compound & system & theory & remark & result \\
\hline
bare β-Ga$_2$O$_3$ (010) surface & surface Ga atom (bonded to 3 O, and to Cl of the adsorbate; level with the adsorbate-free surface's top heavy atom; one of 3 alike) beside reacted SiH2Cl2 (split into SiH2 (on O) and 2 × Cl (on Ga)), coverage 0.73 per nm² & PBEsol ΔSCF on r²SCAN+rVV10 geometries & its lab check passed, but had no case like this; the surface is metastable, as it has a lower form; other products may be lower & binding energy offset of the gallium 2p3/2 photoemission peak from the substrate's own peak 0.67 eV \\
GaN(10$\bar{1}$0) surface with every topmost Ga capped by one OH and every topmost N by one H & surface Ga atom (bonded to 3 N, and to Cl of the adsorbate; 1.7 Å below the adsorbate-free surface's top heavy atom) beside reacted SiMe3Cl (split into C3H10OSi (with OH from the slab, with no bond to the surface) and Cl (on Ga)), coverage 1.01 per nm² & r²SCAN ΔSCF on r²SCAN+rVV10 geometries & its lab check passed, but had no case like this; other products may be lower & binding energy offset of the gallium 2p3/2 photoemission peak from the substrate's own peak 0.48 eV; initial-state contribution to the Ga 2p3/2 core-level shift relative to the substrate peak 0.27 eV; final-state (screening) contribution to the Ga 2p3/2 binding energy shift from the substrate line 0.21 eV \\